We ran r2SCAN+rVV10 on NiAgBi₂ (P3̄m1) and found that its computed band gap is 0.00 eV. When Y₂S₃ (R3̄c) is calculated with DFT (r2SCAN), the magnetic moment is 0.00 μB/atom.